Simulation summary

Ba₂SrTi₃O₉ in P4mm, neutral Li at an interstitial site, 30-atom host supercell | LDA | largest shift of a host atom 0.332 Å
rocksalt MgO(1 1 0), t_film = 4.5 Å | WC (remark: doubtful: it includes the strain energy of another functional's geometry) | surface energy 2.42 J/m² [measured: MgO (Fm-3m): mean surface energy = 1 J/m² (298 K, in vacuum or inert gas)]